Relaxed structures from a DFT study of In on Ge's site at the 30° Shockley partial in Ge (Fd-3m)

They can include metastable forms and reference structures, such as a clean host or a free molecule. Learned potentials proposed many of the starting structures, and made any amorphous part.

The defect in the dipole's cell (Ge575In), relaxed in r2SCAN:
576
Lattice="21.4749 -19.7064 0.976 20.3655 19.7064 -0.8394 0 0 16.0607" pbc="T T T"
Ge 12.511 9.422 -0.341
Ge 28.77 10.254 -0.276
Ge 17.223 6.143 -0.165
Ge 26.495 6.961 -0.183
Ge 19.522 9.419 -0.153
Ge 26.471 9.412 -0.197
Ge 14.852 10.234 -0.222
Ge 14.873 12.704 -0.201
Ge 17.279 3.684 -0.093
Ge 24.246 3.684 -0.074
Ge 24.188 6.139 -0.133
Ge 19.544 6.959 -0.135
Ge 21.842 10.235 -0.148
Ge 21.848 12.695 -0.12
Ge 17.21 13.524 -0.134
Ge 24.164 13.514 -0.146
Ge 17.269 15.99 -0.054
Ge 24.203 15.972 -0.079
Ge 21.942 2.86 -0.05
Ge 19.612 16.813 -0.03
Ge 19.745 -0.417 0.09
Ge 15.198 0.403 0.075
Ge 22.043 0.403 0.068
Ge 12.934 -0.43 0.155
Ge 12.969 -2.901 0.288
Ge 26.893 -2.866 0.271
Ge 29.309 -6.979 0.424
Ge 10.746 -6.302 0.462
Ge 31.631 -6.132 0.523
Ge 10.739 -3.896 0.459
Ge 31.643 -3.657 0.459
Ge 8.408 -7.021 0.585
Ge 6.139 -2.894 0.7
Ge 34 -2.943 0.793
Ge 6.205 -0.409 0.875
Ge 3.95 0.429 0.973
Ge 41.284 -0.42 1.108
Ge 38.994 0.415 1.172
Ge 4.233 2.887 1.202
In 34.213 -0.405 1.29
Ge 6.601 3.687 1.28
Ge 6.647 6.154 1.368
Ge 34.565 3.734 1.505
Ge 34.585 6.181 1.547
Ge 8.996 6.937 1.58
Ge 11.343 10.266 1.639
Ge 13.711 6.136 1.745
Ge 29.959 7.011 1.682
Ge 29.942 9.45 1.7
Ge 9.6 -0.653 1.793
Ge 11.434 2.81 1.752
Ge 32.238 2.994 1.758
Ge 13.754 3.67 1.832
Ge 27.668 6.153 1.812
Ge 16.04 6.957 1.826
Ge 16.027 9.421 1.801
Ge 18.354 10.239 1.849
Ge 25.312 10.227 1.82
Ge 25.311 12.678 1.842
Ge 18.458 2.861 1.939
Ge 25.419 2.864 1.934
Ge 20.771 3.679 1.945
Ge 27.714 3.698 1.873
Ge 20.712 6.137 1.883
Ge 23.025 6.955 1.874
Ge 23 9.41 1.857
Ge 18.368 12.704 1.877
Ge 20.696 13.52 1.895
Ge 25.552 0.407 2.028
Ge 20.748 15.981 1.97
Ge 23.072 16.808 1.951
Ge 16.286 -0.421 2.136
Ge 23.251 -0.418 2.065
Ge 30.037 -0.377 2.06
Ge 11.749 0.383 2.135
Ge 18.585 0.406 2.095
Ge 18.76 -16.815 2.196
Ge 21.083 -15.988 2.172
Ge 21.069 -3.691 2.212
Ge 16.421 -2.878 2.228
Ge 23.381 -2.873 2.216
Ge 21.14 -13.527 2.251
Ge 16.523 -12.693 2.311
Ge 23.465 -12.709 2.265
Ge 16.525 -10.241 2.338
Ge 23.481 -10.247 2.299
Ge 18.837 -9.422 2.297
Ge 25.809 -9.434 2.345
Ge 18.813 -6.966 2.283
Ge 25.797 -6.969 2.326
Ge 21.127 -6.148 2.271
Ge 14.128 -3.712 2.294
Ge 28.088 -3.682 2.322
Ge 14.172 -6.167 2.35
Ge 28.124 -6.15 2.403
Ge 9.581 -3.009 2.433
Ge 30.404 -2.811 2.387
Ge 32.156 0.657 2.447
Ge 30.49 -10.284 2.51
Ge 11.896 -9.461 2.461
Ge 11.881 -7.022 2.482
Ge 32.837 -6.955 2.566
Ge 7.253 -6.216 2.611
Ge 7.275 -3.778 2.653
Ge 35.19 -6.173 2.78
Ge 35.211 -3.708 2.822
Ge 7.58 0.376 2.799
Ge 37.58 -2.882 2.93
Ge 2.834 -0.425 2.972
Ge 0.55 0.416 3.034
Ge 37.884 -0.423 3.192
Ge 35.649 0.457 3.317
Ge 7.801 2.824 3.27
Ge 35.715 2.91 3.489
Ge 10.175 6.079 3.624
Ge 33.431 7.009 3.571
Ge 10.172 3.583 3.686
Ge 31.095 3.907 3.72
Ge 31.088 6.308 3.713
Ge 12.51 6.936 3.725
Ge 12.513 9.42 3.676
Ge 28.788 10.238 3.738
Ge 26.506 6.967 3.827
Ge 26.477 9.419 3.817
Ge 14.852 10.232 3.799
Ge 14.872 12.702 3.822
Ge 14.949 2.853 3.884
Ge 28.871 2.889 3.882
Ge 17.272 3.677 3.924
Ge 24.253 3.682 3.939
Ge 17.217 6.138 3.851
Ge 24.199 6.139 3.879
Ge 19.539 6.956 3.88
Ge 19.522 9.417 3.859
Ge 21.843 10.235 3.866
Ge 21.856 12.696 3.891
Ge 17.207 13.523 3.887
Ge 24.176 13.515 3.866
Ge 24.225 15.975 3.929
Ge 28.863 0.415 4.038
Ge 21.95 2.861 3.964
Ge 17.255 15.989 3.962
Ge 19.599 16.809 3.991
Ge 19.794 -0.416 4.091
Ge 26.608 -0.418 4.106
Ge 15.074 0.4 4.123
Ge 22.092 0.406 4.071
Ge 22.221 -16.817 4.172
Ge 17.643 -15.962 4.231
Ge 24.56 -15.987 4.194
Ge 17.594 -3.696 4.235
Ge 24.558 -3.697 4.249
Ge 19.897 -2.872 4.208
Ge 12.767 -0.456 4.233
Ge 17.681 -13.511 4.301
Ge 24.621 -13.525 4.276
Ge 19.993 -12.695 4.269
Ge 26.96 -12.714 4.341
Ge 19.998 -10.238 4.301
Ge 22.316 -9.424 4.303
Ge 15.346 -6.973 4.345
Ge 22.293 -6.967 4.289
Ge 17.651 -6.151 4.292
Ge 24.613 -6.155 4.317
Ge 12.971 -2.904 4.31
Ge 26.872 -2.866 4.288
Ge 13.069 -10.266 4.436
Ge 26.986 -10.244 4.367
Ge 15.368 -9.423 4.355
Ge 29.335 -6.946 4.438
Ge 29.325 -9.43 4.487
Ge 10.699 -6.173 4.486
Ge 31.672 -6.085 4.531
Ge 10.682 -3.71 4.491
Ge 31.683 -3.587 4.464
Ge 8.405 -7.021 4.601
Ge 6.184 -2.924 4.705
Ge 34.075 -2.833 4.84
Ge 6.405 -0.458 4.82
Ge 4.104 0.409 4.935
Ge 32.282 0.658 4.969
Ge 41.247 -0.427 5.174
Ge 38.964 0.412 5.245
Ge 4.258 2.878 5.205
Ge 34.441 -0.396 5.255
Ge 6.618 3.68 5.275
Ge 6.659 6.151 5.372
Ge 34.582 3.8 5.496
Ge 32.287 3.009 5.629
Ge 34.589 6.228 5.564
Ge 9.003 6.94 5.589
Ge 29.939 9.463 5.748
Ge 11.345 10.274 5.652
Ge 11.404 2.791 5.782
Ge 13.701 6.122 5.765
Ge 27.658 6.16 5.837
Ge 16.034 6.944 5.843
Ge 29.948 7.029 5.756
Ge 16.027 9.41 5.815
Ge 25.311 10.224 5.835
Ge 13.737 3.65 5.852
Ge 27.703 3.706 5.881
Ge 20.714 6.138 5.894
Ge 23.027 6.954 5.884
Ge 23 9.409 5.87
Ge 18.355 10.232 5.863
Ge 18.376 12.696 5.888
Ge 25.306 12.674 5.863
Ge 20.704 13.516 5.907
Ge 30.247 -0.36 5.955
Ge 18.464 2.86 5.951
Ge 25.41 2.868 5.96
Ge 20.774 3.68 5.958
Ge 20.76 15.977 5.976
Ge 23.086 16.808 5.957
Ge 16.325 -0.422 6.101
Ge 23.21 -0.419 6.122
Ge 18.615 0.406 6.076
Ge 25.494 0.412 6.105
Ge 18.759 -16.818 6.221
Ge 21.081 -15.984 6.196
Ge 21.064 -3.692 6.231
Ge 16.426 -2.879 6.234
Ge 23.374 -2.874 6.236
Ge 21.137 -13.524 6.27
Ge 16.532 -12.68 6.322
Ge 23.462 -12.702 6.284
Ge 23.483 -10.239 6.315
Ge 18.839 -9.417 6.314
Ge 18.811 -6.963 6.304
Ge 25.806 -6.959 6.339
Ge 21.124 -6.148 6.291
Ge 14.134 -3.715 6.314
Ge 28.101 -3.661 6.331
Ge 11.577 0.356 6.257
Ge 16.528 -10.231 6.354
Ge 11.896 -9.464 6.448
Ge 25.813 -9.425 6.362
Ge 11.885 -7.027 6.445
Ge 14.178 -6.169 6.358
Ge 28.138 -6.133 6.414
Ge 30.433 -2.799 6.396
Ge 30.494 -10.279 6.523
Ge 32.836 -6.944 6.583
Ge 7.246 -6.223 6.633
Ge 9.549 -2.999 6.582
Ge 7.253 -3.786 6.701
Ge 35.181 -6.153 6.792
Ge 35.217 -3.678 6.873
Ge 2.915 -0.425 6.931
Ge 7.398 0.415 6.921
Ge 37.579 -2.88 6.958
Ge 0.632 0.418 7.005
Ge 37.737 -0.409 7.227
Ge 9.533 -0.647 7.256
Ge 7.767 2.847 7.303
Ge 35.426 0.45 7.351
Ge 35.654 2.916 7.481
Ge 10.168 6.085 7.642
Ge 33.429 7.023 7.593
Ge 10.155 3.591 7.706
Ge 31.155 3.715 7.712
Ge 31.134 6.174 7.714
Ge 12.505 6.939 7.739
Ge 12.513 9.423 7.687
Ge 26.492 6.963 7.849
Ge 26.469 9.414 7.835
Ge 14.853 10.235 7.805
Ge 28.768 10.259 7.759
Ge 14.877 12.707 7.824
Ge 14.964 2.851 7.896
Ge 28.868 2.897 7.887
Ge 17.28 3.68 7.936
Ge 17.226 6.137 7.864
Ge 24.186 6.141 7.899
Ge 19.545 6.957 7.894
Ge 19.524 9.417 7.875
Ge 21.844 10.233 7.881
Ge 21.852 12.693 7.909
Ge 17.217 13.519 7.894
Ge 24.167 13.513 7.884
Ge 24.205 15.971 7.95
Ge 29.061 0.447 7.973
Ge 21.941 2.861 7.983
Ge 24.244 3.687 7.959
Ge 17.278 15.982 7.97
Ge 19.62 16.809 7.997
Ge 19.74 -0.417 8.124
Ge 26.756 -0.409 8.076
Ge 15.2 0.402 8.105
Ge 22.037 0.404 8.106
Ge 22.242 -16.816 8.18
Ge 17.614 -15.985 8.247
Ge 24.577 -15.987 8.198
Ge 19.888 -2.872 8.226
Ge 12.935 -0.431 8.185
Ge 17.662 -13.525 8.316
Ge 24.63 -13.526 8.284
Ge 19.981 -12.704 8.286
Ge 19.996 -10.244 8.316
Ge 22.315 -9.425 8.319
Ge 22.299 -6.965 8.303
Ge 17.639 -6.149 8.309
Ge 24.622 -6.149 8.33
Ge 17.585 -3.693 8.253
Ge 24.567 -3.688 8.262
Ge 12.969 -2.902 8.319
Ge 26.889 -2.863 8.301
Ge 26.969 -12.721 8.351
Ge 26.989 -10.249 8.38
Ge 15.361 -9.427 8.372
Ge 15.333 -6.976 8.365
Ge 13.048 -10.239 8.457
Ge 29.326 -9.432 8.501
Ge 29.329 -6.947 8.454
Ge 10.746 -6.302 8.492
Ge 10.739 -3.896 8.489
Ge 31.665 -3.592 8.49
Ge 8.407 -7.018 8.618
Ge 31.664 -6.089 8.552
Ge 6.142 -2.895 8.729
Ge 34.039 -2.831 8.887
Ge 6.215 -0.41 8.903
Ge 3.963 0.43 9.001
Ge 41.303 -0.425 9.129
Ge 39.017 0.414 9.188
Ge 4.239 2.888 9.232
Ge 6.606 3.689 9.31
Ge 34.256 -0.382 9.359
Ge 6.651 6.156 9.398
Ge 34.565 3.771 9.533
Ge 34.583 6.21 9.577
Ge 8.998 6.941 9.609
Ge 29.955 7.016 9.718
Ge 29.94 9.454 9.735
Ge 11.347 10.269 9.666
Ge 9.602 -0.654 9.824
Ge 11.435 2.809 9.782
Ge 32.26 3.002 9.764
Ge 13.711 6.134 9.773
Ge 27.665 6.156 9.845
Ge 16.03 9.413 9.823
Ge 13.754 3.669 9.861
Ge 27.713 3.7 9.904
Ge 20.711 6.138 9.914
Ge 16.042 6.951 9.851
Ge 23.024 6.956 9.906
Ge 22.999 9.412 9.889
Ge 18.356 10.236 9.878
Ge 25.311 10.229 9.852
Ge 18.373 12.7 9.906
Ge 25.311 12.679 9.874
Ge 20.7 13.517 9.924
Ge 18.457 2.861 9.971
Ge 25.419 2.867 9.967
Ge 20.769 3.681 9.977
Ge 20.752 15.977 9.999
Ge 23.076 16.807 9.98
Ge 23.251 -0.417 10.1
Ge 30.092 -0.392 10.064
Ge 18.582 0.406 10.128
Ge 25.551 0.41 10.065
Ge 18.768 -16.819 10.224
Ge 21.089 -15.987 10.201
Ge 21.068 -3.69 10.243
Ge 23.38 -2.872 10.248
Ge 16.284 -0.42 10.168
Ge 11.75 0.382 10.165
Ge 21.141 -13.527 10.281
Ge 16.526 -12.688 10.341
Ge 23.466 -12.708 10.295
Ge 23.483 -10.246 10.328
Ge 18.837 -9.42 10.326
Ge 18.813 -6.965 10.313
Ge 21.126 -6.147 10.302
Ge 14.127 -3.71 10.325
Ge 16.421 -2.877 10.259
Ge 16.526 -10.237 10.368
Ge 25.811 -9.432 10.375
Ge 25.8 -6.967 10.355
Ge 14.172 -6.165 10.381
Ge 28.128 -6.146 10.435
Ge 28.086 -3.679 10.352
Ge 30.408 -2.821 10.429
Ge 32.245 0.642 10.397
Ge 30.494 -10.279 10.539
Ge 11.893 -9.454 10.494
Ge 11.879 -7.017 10.514
Ge 9.582 -3.01 10.464
Ge 32.842 -6.951 10.595
Ge 7.252 -6.214 10.644
Ge 7.275 -3.776 10.685
Ge 35.193 -6.168 10.797
Ge 7.582 0.375 10.832
Ge 35.238 -3.699 10.877
Ge 37.607 -2.895 10.962
Ge 2.847 -0.427 10.995
Ge 0.568 0.417 11.052
Ge 37.902 -0.435 11.187
Ge 35.642 0.398 11.258
Ge 7.802 2.823 11.3
Ge 35.701 2.883 11.482
Ge 33.429 7.017 11.603
Ge 10.173 3.582 11.715
Ge 31.107 3.88 11.745
Ge 10.175 6.078 11.652
Ge 31.093 6.289 11.735
Ge 12.513 9.418 11.703
Ge 12.51 6.934 11.752
Ge 26.476 9.42 11.849
Ge 14.854 10.222 11.816
Ge 28.786 10.24 11.771
Ge 14.877 12.687 11.835
Ge 14.948 2.854 11.915
Ge 28.875 2.888 11.91
Ge 17.216 6.139 11.882
Ge 24.198 6.141 11.911
Ge 19.538 6.957 11.912
Ge 26.504 6.969 11.86
Ge 19.521 9.418 11.891
Ge 21.841 10.236 11.897
Ge 21.855 12.697 11.924
Ge 17.21 13.516 11.915
Ge 24.175 13.516 11.898
Ge 21.95 2.863 11.995
Ge 17.271 3.678 11.955
Ge 24.253 3.684 11.97
Ge 17.261 15.98 12.003
Ge 24.224 15.975 11.961
Ge 19.603 16.806 12.02
Ge 19.793 -0.415 12.123
Ge 26.647 -0.415 12.123
Ge 22.09 0.407 12.102
Ge 28.918 0.415 12.053
Ge 22.226 -16.817 12.201
Ge 24.563 -15.986 12.223
Ge 19.897 -2.871 12.239
Ge 15.072 0.401 12.155
Ge 17.637 -15.983 12.257
Ge 17.672 -13.525 12.329
Ge 24.623 -13.525 12.306
Ge 19.987 -12.703 12.298
Ge 19.995 -10.244 12.33
Ge 22.314 -9.427 12.332
Ge 22.293 -6.968 12.318
Ge 17.651 -6.15 12.322
Ge 24.614 -6.155 12.346
Ge 17.594 -3.695 12.266
Ge 24.56 -3.696 12.279
Ge 12.97 -2.903 12.341
Ge 26.875 -2.866 12.32
Ge 12.765 -0.456 12.264
Ge 26.961 -12.714 12.371
Ge 26.987 -10.244 12.396
Ge 15.367 -9.422 12.385
Ge 15.345 -6.972 12.376
Ge 13.066 -10.26 12.467
Ge 29.326 -9.433 12.517
Ge 29.335 -6.949 12.468
Ge 10.698 -6.171 12.519
Ge 10.681 -3.709 12.523
Ge 31.692 -3.6 12.5
Ge 8.404 -7.019 12.634
Ge 31.674 -6.095 12.564
Ge 6.183 -2.923 12.736
Ge 34.088 -2.857 12.886
Ge 6.403 -0.457 12.852
Ge 4.1 0.407 12.968
Ge 32.336 0.626 12.968
Ge 34.495 -0.421 13.238
Ge 41.256 -0.428 13.178
Ge 38.982 0.411 13.249
Ge 4.255 2.876 13.236
Ge 6.616 3.678 13.305
Ge 6.656 6.147 13.402
Ge 34.591 3.784 13.512
Ge 34.59 6.218 13.583
Ge 9.001 6.935 13.618
Ge 32.301 2.98 13.653
Ge 11.342 10.264 13.681
Ge 11.403 2.792 13.813
Ge 13.699 6.124 13.795
Ge 29.955 7.016 13.781
Ge 16.024 9.414 13.844
Ge 29.942 9.453 13.774
Ge 13.736 3.652 13.883
Ge 27.707 3.703 13.911
Ge 20.713 6.139 13.926
Ge 27.661 6.158 13.865
Ge 16.032 6.948 13.872
Ge 23.026 6.955 13.916
Ge 22.998 9.41 13.901
Ge 18.354 10.233 13.895
Ge 25.31 10.225 13.867
Ge 18.373 12.697 13.922
Ge 25.305 12.675 13.895
Ge 20.7 13.518 13.938
Ge 30.284 -0.376 13.981
Ge 18.462 2.862 13.982
Ge 25.414 2.867 13.988
Ge 20.773 3.681 13.989
Ge 20.757 15.979 14.01
Ge 23.083 16.809 13.988
Ge 16.323 -0.422 14.132
Ge 23.223 -0.418 14.144
Ge 18.613 0.407 14.107
Ge 25.513 0.41 14.122
Ge 18.761 -16.818 14.249
Ge 21.082 -15.984 14.222
Ge 21.137 -13.524 14.299
Ge 23.462 -12.703 14.313
Ge 23.482 -10.241 14.344
Ge 18.839 -9.419 14.344
Ge 18.812 -6.964 14.333
Ge 21.125 -6.148 14.32
Ge 14.134 -3.715 14.345
Ge 21.066 -3.691 14.26
Ge 16.426 -2.878 14.265
Ge 23.377 -2.874 14.266
Ge 11.574 0.357 14.288
Ge 16.533 -12.684 14.35
Ge 16.528 -10.234 14.382
Ge 25.812 -9.428 14.392
Ge 25.804 -6.962 14.368
Ge 14.178 -6.169 14.389
Ge 28.135 -6.14 14.445
Ge 28.102 -3.667 14.36
Ge 30.438 -2.821 14.432
Ge 11.897 -9.465 14.481
Ge 11.885 -7.028 14.477
Ge 30.491 -10.287 14.553
Ge 32.832 -6.958 14.617
Ge 9.547 -2.998 14.613
Ge 7.244 -6.221 14.664
Ge 7.252 -3.785 14.733
Ge 35.19 -6.196 14.803
Ge 35.224 -3.743 14.898
Ge 37.573 -2.883 14.988
Ge 2.9 -0.423 14.962
Ge 0.612 0.415 15.035
Ge 7.394 0.414 14.955
Ge 37.776 -0.407 15.222
Ge 9.529 -0.646 15.288
Ge 35.509 0.467 15.291
Ge 7.764 2.847 15.334
Ge 35.681 2.919 15.489
Ge 33.436 7.006 15.622
Ge 10.153 3.591 15.737
Ge 31.163 3.696 15.746
Ge 10.165 6.084 15.673
Ge 31.141 6.159 15.739
Ge 12.504 6.938 15.771
Ge 14.963 2.853 15.926
Ge 28.871 2.893 15.915
Ge 29.072 0.445 15.998
Ge 26.765 -0.412 16.097
Ge 22.233 -16.819 16.21
Ge 24.57 -15.993 16.228
Ge 17.624 -15.968 16.274
Ge 17.671 -13.513 16.347
Ge 24.623 -13.533 16.314
Ge 19.987 -12.697 16.316
Ge 19.999 -10.239 16.347
Ge 22.318 -9.423 16.349
Ge 22.301 -6.963 16.333
Ge 17.64 -6.151 16.339
Ge 17.586 -3.694 16.283
Ge 24.57 -3.688 16.291
Ge 19.889 -2.873 16.255
Ge 26.961 -12.732 16.38
Ge 26.979 -10.263 16.41
Ge 15.362 -9.431 16.402
Ge 15.334 -6.979 16.394
Ge 24.623 -6.149 16.36
Ge 13.052 -10.251 16.485
Ge 29.311 -9.455 16.532
